Computed values

compound	space group	case	functional	result
monoclinic C₈H₇AsO₂	P2₁	-	rVV10	lowest optical phonon at the zone centre (negative if imaginary) 22.66 cm⁻¹
monoclinic Pb₂Ge₃HgTe₆	C2/m	-	DFT (PBEsol)	formation energy -0.15 eV/atom
NbZrSTe3	P3m1	-	rVV10	elastic constant C33 45.69 GPa; elastic constant C44 14.22 GPa; Poisson's ratio (Hill average) 0.252
triclinic lead tin telluride PbSnTe₂	P1̄	C2/m configuration	HSE06 hybrid DFT	calculated band gap 0.62 eV